At the GGA-PBEsol level, Ga2PSb (No. 31) shows a lowest zone-center optical phonon frequency (negative if imaginary) of 32.02 cm-1, an orientation-averaged phonon thermal conductivity at 300 K of 18.09 W/mK and an average lattice thermal conductivity of the isotopically pure crystal at 300 K of 18.55 W/mK.
At the GGA-PBEsol level, Al4GaN3Sb2 (No. 5) shows a lowest zone-center optical phonon frequency (negative if imaginary) of -86.49 cm-1.
At the MACE-MPA-0 (machine-learned potential) level, Al2LaPt2 (No. 123) (on the lattice of LaPt2Zn2) shows a lowest zone-center optical phonon frequency (negative if imaginary) of 80.40 cm-1.
According to SOGGA, Pd7Sn (No. 225) has a lowest zone-center optical phonon frequency (negative if imaginary) of 84.60 cm-1.